tetragonal ordered Ge₀.₂Si₀.₈C in No. 82 by DFT-LDA (remark: doubtful: it includes the strain energy of another functional's geometry) -> ΔHf -0.16 eV atom⁻¹